Simulation summary

* ScSi (scandium silicide) (space group Pnma): HSE06 N(E) within ~0.4 eV of E_F 0.356 states/eV per atom
* η-Ti4Ni2O, Cu_{Ni}, on 1 of 8 sublattice sites: PBEsol N(E) within ~0.4 eV of E_F 1.067 states/eV per atom, electron spin polarization in an energy window around E_F 2.09 %, total spin magnetic moment of the cell 2.181 μ_B, largest atomic spin magnetic moment 0.140 μ_B
* NbW2CrN2 (niobium tungsten chromium nitride) (space group P4mm): r2SCAN N(E) within ~0.4 eV of E_F 0.343 states/eV per atom
* InSb-IV (space group Cmcm), Zr substituting for In (site 2 of 2), 1 in 12: LDA N(E) within ~0.4 eV of E_F 0.427 states/eV per atom
* Cr3GaC2 (space group P63/mmc), neutral Ga-on-Cr antisite (6-fold site), 48-atom cell: BEEF-vdW N(E) within ~0.4 eV of E_F 0.783 states/eV per atom, electron spin polarization in an energy window around E_F 23.35 %, total spin magnetic moment of the cell 27.01 μ_B, largest atomic spin magnetic moment 1.749 μ_B
* PdCoO2 delafossite: PBEsol+U N(E) within ~0.4 eV of E_F 0.205 states/eV per atom
* HfZr4Se7Te3 (space group P3m1), Hf_{Zr} (q = 0) (site 2 of 4), 45-atom supercell: MS1 N(E) within ~0.4 eV of E_F 0.204 states/eV per atom
* ScTiCu4GaAl (space group P4/mmm): r2SCAN N(E) within ~0.4 eV of E_F 0.294 states/eV per atom
* ZrS (space group P4/nmm), Cl substituting for S, 1 in 16: HSE06 N(E) within ~0.4 eV of E_F 0.467 states/eV per atom
* PtPd9Bi2 (space group P4/mmm), neutral Pd vacancy (site 3 of 4), 24-atom cell: SCAN+rVV10 N(E) within ~0.4 eV of E_F 0.942 states/eV per atom
* NiSe (nickel selenide) (space group P-3m1), V_{Se} (q = 0), 36-atom supercell: rVV10 N(E) within ~0.4 eV of E_F 0.927 states/eV per atom
* KTlAu2Te2 (potassium thallium gold telluride) (space group P-3m1): AM05 N(E) within ~0.4 eV of E_F 0.065 states/eV per atom
* HfTi2NbN4 (hafnium titanium niobium nitride) (space group P4mm), Cr_{Ti} (site 1 of 2), on 1 of 8 sublattice sites: r2SCAN N(E) within ~0.4 eV of E_F 0.415 states/eV per atom, electron spin polarization in an energy window around E_F 2.73 %, largest atomic spin magnetic moment 2.542 μ_B
* Ti6PdSb (titanium palladium antimonide) (space group Pm-3), Mg_{Ti}, 16.7% Mg substitution: r2SCAN N(E) within ~0.4 eV of E_F 0.984 states/eV per atom
* ScZn4Ga2 (space group P2/m): LDA N(E) within ~0.4 eV of E_F 0.319 states/eV per atom
* RhPt intermetallic (space group P4/nmm), Rh_{Pt} (q = 0), 32-atom supercell: r2SCAN N(E) within ~0.4 eV of E_F 1.442 states/eV per atom